Calculated properties

crystal, system, method, length of the newly formed Y–Cl bond in the product [Å]
fluorinated bixbyite Y2O3(111) surface with 3.1 bridging F/nm², "etch step *YF2 + HCl(g) → *YF2-Cl + H (on 1 O) (HCl splitting its H-Cl bond), 1.94 nm² cell", r²SCAN+rVV10, 2.64